unfunctionalized GaN(10-10), ordered monolayer of the thiol C2H6S (R-SH → RS* + H*, R = ethyl, H* on a surface anion), 4.06 molecules per nm², 2 per cell by r2SCAN+rVV10 on rev-vdW-DF2 geometries (remark: this kind of calculation missed its lab check; such changes were mostly too negative) => work function shift relative to the uncoated surface, from the vacuum potential step in the absence of band bending -0.85 eV
bare TiN(100), ordered monolayer of the thiol C12H23F3S (R-SH → RS* + ½ H2, R = 12,12,12-trifluorododecyl), 3.2 molecules per nm², 2 per cell by optB88-vdW on rev-vdW-DF2 geometries (remark: this kind of calculation missed its lab check; such changes were mostly too negative; noisy by about 0.05 eV) => work-function modification Δϕ due to the coating 2.08 eV
bare Pt(111), ordered monolayer of the alkyne C6H10 (R-C≡CH → RCC* + ½ H2, R = butyl), 5 molecules per nm², 1 per cell by optB88-vdW on rev-vdW-DF2 geometries (remark: this kind of calculation missed its lab check; such changes were mostly too negative; noisy by about 0.05 eV) => work-function modification Δϕ due to the coating -2.25 eV
clean cobalt (0001) surface, ordered monolayer of the carboxylic acid C7H5F9O2 (R-COOH → RCOO* + ½ H2, R = 1H,1H,2H,2H-perfluorohexyl), 3.17 molecules per nm², 1 per cell by BEEF-vdW on rev-vdW-DF2 geometries (remark: this kind of calculation missed its lab check; such changes were mostly too negative) => work-function modification Δϕ due to the coating -0.08 eV
clean rutile SnO2(110), ordered monolayer of the amine C18H39N (R-NH2 → RNH2*, R = octadecyl), 2.33 molecules per nm², 1 per cell by rev-vdW-DF2 (remark: this kind of calculation missed its lab check; sensitive to the slab's thickness; such changes were mostly too negative) => work function shift relative to the uncoated surface, from the vacuum potential step in the absence of band bending -2.18 eV
clean aluminum (111) surface, ordered monolayer of the phosphonic acid C12H27O3P (R-PO(OH)2 → RPO3* + H2, R = dodecyl), 4.84 molecules per nm², 1 per cell by rev-vdW-DF2 (remark: this kind of calculation missed its lab check; such changes were mostly too negative; a thicker slab binds a little more weakly; the molecules pull a cation off the surface, and may etch it) => work-function modification Δϕ due to the coating -1.80 eV